Calculated properties

Compound & Symmetry & Theory & Magnetization M [μB per atom] \\
\hline
monoclinic Hf$_4$CoS$_8$ & #12 & r2SCAN meta-GGA & 0.14 \\
orthorhombic Co$_3$K$_2$S$_4$ & #70 & r2SCAN meta-GGA & 0.00 \\
Rb2LaMg3F12 & R-3m & r2SCAN meta-GGA & 0.06 \\
orthorhombic Cr$_{13}$W$_3$ & #38 & r2SCAN meta-GGA & 0.01 \\